- Hf2 Pd1 (Fd-3m), DFT-r2SCAN optimised crystal structure: LAK (remark: it has a gap, or nearly one, in some functional, so may be no metal) ρ₀ × λ, isotropic constant electron mean free path 40.0 ×10⁻¹⁶ Ω m²
- amorphous form of InGaZnO4, O atom (bonded to 2 In and 1 Ga; 3.07 Å from the defect) at an O vacancy (charge +2; the missing O was bonded to 1 In, 2 Ga and 1 Zn; nearest metals Ga at 2.2 Å, Ga at 2.2 Å, In at 2.3 Å, Zn at 2.7 Å and In at 3.3 Å): HSE06 on r2SCAN geometries (remark: such values missed their lab check; a learned potential made the glass) ¹⁷O QCC (C_Q) 2.97 MHz
- monoclinic ZrO2 (P21/c), titanium on the zirconium site (TiZr), charge -2, spin 1, about C1 symmetry, nucleus: O with 2 Zr at 1.98 to 2.08 Å and 1 Ti at 2.15 Å, 2.15 Å from the atom with the most spin: r2SCAN on HSE06 geometries (remark: in a test radical the isotropic part was over 25% off the all-electron value) isotropic part of the ¹⁷O hyperfine tensor 0.54 MHz, anisotropic part b of the ¹⁷O hyperfine interaction (A∥ = a_iso + 2b) -0.47 MHz
- gas-phase dissociative electron attachment e⁻ + YMeCl2 → YCl2 + CH3⁻: B2GP-PLYP-D3(BJ)//ωB97X-D3(BJ) (remark: not checked against measurements) thermochemical threshold at 0 K 2.83 eV
- methylated a-SiO2 (SiOCH model) with 2.8 Si-CH3 and 1.4 OH per nm², reaction EtSH → SEt* + H* (by S-H scission, opening one of the surface's Si-O bonds; EtSH = ethanethiol), in-plane cell area 1.45 nm², pressure of the gas 10 Pa: transition-state theory on HSE06-D3(BJ)//r2SCAN+rVV10 (remark: r2SCAN+rVV10 missed its lab check on sticking probabilities; one patch of a glass that a learned potential made; the product can fall back, so it assumes a further step that takes 1 s; the slab may have a lower form) log10 of the net rate per site in s⁻¹ at 150 °C, ignoring competing reactions -10.6, log10 of the net rate per site in s⁻¹ at 250 °C, ignoring competing reactions -10.6, log10 of the net rate per site in s⁻¹ at 350 °C, ignoring competing reactions -11.1, log10 of the net rate per site in s⁻¹ at 450 °C, ignoring competing reactions -11.4
- Si(100)(2×1) with two Cl atoms per dimer (one on each Si), etch step (*Si)2(*SiCl)Si• + CF4(g) → (*Si)2(*SiCl)SiF + CF3(g) (the dangling bond taking F from CF4), lateral cell size: 1.18 nm²: r2SCAN+rVV10 change in surface-normal dipole per cell at the TS vs. the pre-reaction surface (outward positive) 0.30 e Å, Hirshfeld charge at the saddle point on the Si atom taking part in the reaction 0.09 e, Hirshfeld charge at the saddle point on the C atom taking part in the reaction 0.34 e, Hirshfeld charge at the saddle point on the F atom taking part in the reaction -0.15 e, Δμ_⊥ per cell (outward positive, post-step minus pre-step surface, any gas product gone) -0.07 e Å
- gas-phase reaction [InH2(OMe)]2 → 2 InH2(OMe): a collision-limit estimate on r2SCAN-D4//PBE0-D3(BJ) (remark: not checked against measurements) upper bound on log10(k∞/s⁻¹) at 200 °C -3.5, upper bound on log10(k∞/s⁻¹) at 300 °C 0.5, upper bound on log10(k∞/s⁻¹) at 400 °C 3.2
- rutile SnO2 (P42/mnm), carbon on the tin site (CSn), charge state 0, off-center C resembling a vacancy-interstitial pair, defect density 1e20 cm⁻³: PBEsol (partly with r2SCAN force constants) + T-matrix and Boltzmann transport (remark: the same calculation in r2SCAN missed its lab check) mean defect scattering rate of 1.5 THz phonons 10 ns⁻¹, mean defect scattering rate of 2 THz phonons 45 ns⁻¹, mean defect scattering rate of 3 THz phonons 130 ns⁻¹, mean defect scattering rate of 4 THz phonons 160 ns⁻¹, mean defect scattering rate of 6 THz phonons 170 ns⁻¹, mean defect scattering rate of 8 THz phonons 150 ns⁻¹
- N on O's site in amorphous In2O3, at an O site originally bonded to In at 2.09 Å, In at 2.14 Å, In at 2.21 Å, In at 2.27 Å, Fermi level at the conduction band minimum, against ½N2 and ½O2: r2SCAN (remark: a learned potential made the glass; not checked against measurements, and a related check on crystals missed; one site in one model) energy required to form the defect in charge state +1 5.09 eV, energy required to form the defect in charge state -1 4.74 eV
- amorphous Si3N4 film surface with NH2 and NH site densities of 4.3 and 4.3 nm⁻², respectively, reaction N-H* + Ge2H6 → N-GeH3* + GeH4, 1.16 nm² periodic slab model: optB88-vdW//r2SCAN+rVV10 (remark: not checked against measurements; its edge-sharing tetrahedra may be unusually reactive; one patch of a glass that a learned potential made; the slab has a lower form) reaction energy with the products still adsorbed, referenced to the separated reactants -0.33 eV, reaction energy to the fully separated products, referenced to the separated reactants 0.04 eV, energy required to desorb the gaseous product 0.37 eV
- an adlayer of NH on Ru(10-15), 1.35 nm² cell: r2SCAN+rVV10//rev-vdW-DF2 mean energy of formation per adsorbate from NH3(g) and H2(g) at 0.7 per nm² -0.70 eV, mean energy of formation per adsorbate from NH3(g) and H2(g) at 3.0 per nm² -0.68 eV, mean energy of formation per adsorbate from NH3(g) and H2(g) at 5.9 per nm² -0.54 eV, mean energy of formation per adsorbate from NH3(g) and H2(g) at 8.9 per nm² -0.35 eV, mean energy of formation per adsorbate from NH3(g) and H2(g) at 11.8 per nm² -0.14 eV, mean energy of formation per adsorbate from NH3(g) and H2(g) at 14.8 per nm² 0.09 eV
- the reaction CH3N(CH)CH2* + O* → CH3N(CH)CH* + OH* on Mo(110): harmonic transition-state theory on optB88-vdW//rev-vdW-DF2 (remark: the same calculation in rev-vdW-DF2 missed its lab check on barriers) log10 of the forward reaction rate per site in s⁻¹ at unit coverages and 200 °C -1.9, log10 of the forward reaction rate per site in s⁻¹ at unit coverages and 300 °C 0.7, log10 of the forward reaction rate per site in s⁻¹ at unit coverages and 400 °C 2.5, log10(k_rev/s⁻¹) at 300 °C, per site at unit coverages 7.4
- gas-phase dissociation TaCl5(PH3)⁺ (in loosely held pieces) → TaCl4(PH3) + Cl⁺: ωB97M-V//ωB97X-D3(BJ) (remark: not checked against measurements; DFT may falsely share the charge between the ion's pieces) dissociation energy D_0 7.12 eV
- cubic Y2O3 (Ia-3), beryllium on the yttrium site (BeY), Wyckoff site 8a, coordination number 6 with O ligands, mean distance 2.28 Å, optimal growth conditions for this dopant, elemental-referenced chemical potentials -4.85 eV (Be) and -8.04 eV (Y): r2SCAN with HSE06 band edges + a polaron self-interaction correction (remark: not checked against measurements) formation energy at the VBM for charge state 0 3.60 eV
- hydroxylated (0001) surface of α-Al2O3 with a bridging OH density of 15.3 nm⁻², reaction O-SiMe2(NMe2)* + H2O → O-SiMe2(OH)* + HNMe2 (co-reactant's ligand exchange; following O-H* + SiMe2(NMe2)2 → O-SiMe2(NMe2)* + HNMe2; the grafted Si is bonded to one O of the surface), 1.37 nm² simulation cell: transition-state theory on RPBE//r2SCAN+rVV10 (remark: r2SCAN+rVV10 missed its lab check on barriers) log₁₀ of the rate of crossing the barrier from the gas, per free site, in s⁻¹, at p = 1 Torr and T = 100 °C -19.9, log₁₀ of the rate of crossing the barrier from the gas, per free site, in s⁻¹, at p = 1 Torr and T = 200 °C -15.4, log₁₀ of the rate of crossing the barrier from the gas, per free site, in s⁻¹, at p = 1 Torr and T = 300 °C -12.5, log₁₀ of the rate of crossing the barrier from the gas, per free site, in s⁻¹, at p = 1 Torr and T = 400 °C -10.4, base-10 logarithm of the rate constant (s⁻¹) at 100 °C, with the adsorbed state as the initial state -12.2, base-10 logarithm of the rate constant (s⁻¹) at 200 °C, with the adsorbed state as the initial state -7.2
- W (Im-3m): PBEsol + non-self-consistent spin-orbit coupling on rescaled r2SCAN geometries (remark: not checked against measurements) bulk ballistic G/A along [1-1-1] (T = 300 K) 0.869 ×10¹⁵ S/m²